Simulation summary

vdW-DF run on Sc4HfPd5 (P4/mmm, tetragonal), (101) facet, slab thickness = 12.8 Å (remark: doubtful: it includes the strain energy of another functional's geometry) finished: specific surface energy = 1.64 J/m^2
r2SCAN meta-GGA run on Mg5Ag2Zn (Pbam, orthorhombic), neutral vacancy on the Ag sublattice (VAg), 32-atom supercell, referenced to the pure elements finished: defect formation enthalpy ΔH_f = 0.79 eV